At the HSE06, with r2SCAN's spin-orbit correction level, wurtzite MgTe (space group P63mc) (wavelength: 355, thickness: 2000, diameter: 50, bias: 3, gap: HSE06, bands: semilocal) shows a theoretical photodiode band gap of 3.32 eV.
At the HSE06, with r2SCAN's spin-orbit correction level, monoclinic aluminum antimonate (space group P2/c) (wavelength: 193, thickness: 2000, diameter: 80, bias: 5, gap: HSE06, bands: semilocal) shows a theoretical photodiode band gap of 4.18 eV.
According to HSE06, with r2SCAN's spin-orbit correction, HgGaAlGeAs4 (space group P-421m) has a theoretical photodiode band gap of 0.75 eV.
At the HSE06, with r2SCAN's spin-orbit correction and a shift set by hand level, monoclinic InGaSe3 (space group Cm) (wavelength: 980, thickness: 1500, diameter: 20, bias: 2, gap: HSE06, bands: hse06, shift: -0.5) (remark: with an input set by hand) shows a theoretical photodiode band gap of 0.80 eV.
According to HSE06, without spin-orbit coupling, rhombohedral KSiB3 (space group R-3m) (wavelength: 378, thickness: 2000, diameter: 50, bias: 3, gap: HSE06, bands: semilocal) has a theoretical photodiode band gap of 3.21 eV.
At the HSE06, with r2SCAN's spin-orbit correction level, MgCdGe2As4 (space group I-4) (wavelength: 670, thickness: 2500, diameter: 30, bias: 5, gap: HSE06, bands: semilocal) shows a theoretical photodiode band gap of 1.06 eV.
According to HSE06, with r2SCAN's spin-orbit correction and a shift set by hand, trigonal NaSbTeO6 (space group P321) (wavelength: 248, thickness: 2000, diameter: 80, bias: 5, gap: HSE06, bands: semilocal, shift: 0.97) (remark: with an input set by hand) has a theoretical photodiode band gap of 4.38 eV.
According to HSE06, with a shift set by hand, tetragonal silicon disulfide (space group P42/mcm) (wavelength: 248, thickness: 2000, diameter: 50, bias: 3, gap: HSE06, bands: semilocal, shift: 0.05) (remark: with an input set by hand) has a theoretical photodiode band gap of 4.26 eV.
According to HSE06, with r2SCAN's spin-orbit correction, trigonal Ba3CaMg5Bi6 (space group P31m) (wavelength: 980, thickness: 1000, diameter: 20, bias: 1, gap: HSE06, bands: hse06) has a theoretical photodiode band gap of 0.61 eV.
According to HSE06, with r2SCAN's spin-orbit correction, Ba3P2S8 (space group P21/c) has a theoretical photodiode band gap of 3.22 eV.
At the HSE06, with r2SCAN's spin-orbit correction level, delafossite YCuO2 (space group R-3m) shows a theoretical photodiode band gap of 3.89 eV.
At the HSE06, without spin-orbit coupling level, MgZn2N2 (space group P-3m1) (wavelength: 470, thickness: 500, diameter: 20, bias: 1.2, gap: HSE06, bands: semilocal) shows a theoretical photodiode band gap of 1.46 eV.
According to HSE06, with r2SCAN's spin-orbit correction, MgGe4S2 (space group P-3m1) has a theoretical photodiode band gap of 1.08 eV.
At the HSE06, without spin-orbit coupling level, trigonal SiCH3 (space group P-3) (wavelength: 355, thickness: 2000, diameter: 50, bias: 3, gap: HSE06, bands: semilocal) shows a theoretical photodiode band gap of 2.26 eV.
At the HSE06, with r2SCAN's spin-orbit correction level, monoclinic Cd4SnGe2SiAs8 (space group P2) shows a theoretical photodiode band gap of 0.63 eV.
According to HSE06, with r2SCAN's spin-orbit correction, Cd2SnSiAs4 (space group I-4) (wavelength: 850, thickness: 800, diameter: 10, bias: 2.8, gap: HSE06, bands: hse06) has a theoretical photodiode band gap of 0.85 eV.
According to HSE06, without spin-orbit coupling, TiSi39C40 (space group Pm) (wavelength: 355, thickness: 2000, diameter: 80, bias: 5, gap: HSE06, bands: semilocal) has a theoretical photodiode band gap of 2.64 eV.
According to HSE06, with r2SCAN's spin-orbit correction, monoclinic cadmium metasilicate (space group C2/c) (wavelength: 248, thickness: 2000, diameter: 80, bias: 5, gap: HSE06, bands: semilocal) has a theoretical photodiode band gap of 4.45 eV.
According to HSE06, with r2SCAN's spin-orbit correction, tetragonal BaCd4Se2S3 (space group P-4m2) (wavelength: 355, thickness: 2000, diameter: 80, bias: 5, gap: HSE06, bands: semilocal) has a theoretical photodiode band gap of 2.10 eV.
At the HSE06, with r2SCAN's spin-orbit correction level, Al4As2S3 (space group Cmc21) (wavelength: 266, thickness: 1200, diameter: 40, bias: 3, gap: HSE06, bands: semilocal) shows a theoretical photodiode band gap of 3.54 eV.
At the HSE06, with r2SCAN's spin-orbit correction level, monoclinic lanthanum orthoantimonate (space group P21/c) (wavelength: 213, thickness: 1200, diameter: 40, bias: 3, gap: HSE06, bands: semilocal) shows a theoretical photodiode band gap of 4.17 eV.
According to HSE06, with r2SCAN's spin-orbit correction, trigonal Na3WSb3Te2O18 (space group P321) (wavelength: 248, thickness: 2000, diameter: 80, bias: 5, gap: HSE06, bands: semilocal) has a theoretical photodiode band gap of 4.21 eV.
At the HSE06, with r2SCAN's spin-orbit correction level, Th5SnO12 (space group Pca21) (wavelength: 248, thickness: 2000, diameter: 80, bias: 5, gap: HSE06, bands: semilocal) shows a theoretical photodiode band gap of 4.04 eV.
According to HSE06, with r2SCAN's spin-orbit correction, rhombohedral CoAuO2 (space group R-3m) (wavelength: 530, thickness: 600, diameter: 10, bias: 0.5, gap: HSE06, bands: semilocal) has a theoretical photodiode band gap of 1.30 eV.